Computed values

Q: What does DFT-r2SCAN give for Hf$_6$TaSn (Pm$\bar{3}$)?
A: The electron occupation of the 5d subshell per hafnium atom is 3.1, the occupied Hf 5d band center relative to the Fermi level is -1.49 eV, the electron occupation of the 5d subshell per tantalum atom is 3.9, the occupied Ta 5d band center relative to the Fermi level is -1.45 eV, the electron occupation of the 5s subshell per tin atom is 1.3 and the occupied Sn 5s band center relative to the Fermi level is -8.31 eV.

Q: What does DFT-r2SCAN give for BiMg$_2$InO$_6$ (R3)?
A: The magnitude of e²qQ/h at the In site is 110 MHz and the highest nuclear quadrupole resonance frequency of indium is 18.4 MHz.

Task: estimate the r2SCAN+rVV10 result for defect chalcopyrite mercury gallium selenide.
Answer: conduction-band density-of-states effective mass 0.15 m₀, effective density of states in the conduction band at 300 K 1.4e+18 per cm³, energy of the next conduction band above the lowest one 1.53 eV, m$_h$* 0.70 m₀, density-of-states mass m$_d$* for holes 1.3 m₀ and N$_V$ (300 K) 3.9e+19 per cm³

Task: estimate the r2SCAN+U result for MnV$_2$O$_6$ (manganese metavanadate) (C2/m).
Answer: depth of the other spin channel's band edge below the valence band maximum 1.47 eV and spin splitting between the conduction band edges 0.22 eV

Q: What does DFT-r2SCAN give for Ca2Ni4ZnGe3 (P-4m2)?
A: The C$_{abs}$/V of a small sphere in water (400–700 nm) is 28 μm²/μm³ and the C$_{abs}$/V of a small sphere in water (700–1350 nm) is 5.8 μm²/μm³.

Task: estimate the r2SCAN+rVV10 result for KIrH$_2$Cl$_8$ (P$\bar{1}$).
Answer: Ir-site μ$_{spin}$ magnitude (incl. SOC) 0.70 μB

Task: estimate the r2SCAN shifted to the HSE06 gap result for La$_4$N$_2$S$_3$ (C2/c).
Answer: refractive index in the long-wavelength limit 2.48, electronic contribution to the dielectric constant 6.13, index of refraction at 589 nm 2.64, birefringence Δn at long wavelengths 0.068, birefringence value (Δn) at λ = 589 nm 0.087 and threshold energy for direct absorption of 1 per micrometer 2.70 eV

Task: estimate the DFT-r2SCAN result for La$_{14}$Co$_3$Pt$_6$ (P3m1).
Answer: plasma frequency 1.66 eV, Fermi-surface rms average of v$_F$ 1.75 ×10⁵ m/s, bulk resistivity × electron mean free path 33.6 ×10⁻¹⁶ Ω m², lowest free-carrier plasma energy 1.56 eV, ω$_p$,max 1.84 eV and best-axis ρλ 27.6 ×10⁻¹⁶ Ω m²